Calculated properties

| Crystal | Symmetry | Method | Result |
|---|---|---|---|
| Sr3La4O9 | Cc | HSE06 | ΔEf -3.2 eV per atom |
| Hg₂WO₄ | C2/c, No. 15 | r2SCAN+rVV10 | total magnetic moment per atom 0.0 μB/atom |